Simulation summary

formula & case & method & remark & transition level below conduction band (+2/0, between each charge's most stable site) [eV] \\
\hline
vacant O site in amorphous In–Ga–Zn oxide (In:Ga:Zn = 10:1:1) & number of atoms: 177, sample index: 3 & HISS & a learned potential made the glass; not checked against measurements; corrected for the glass's own relaxation & -0.45 \\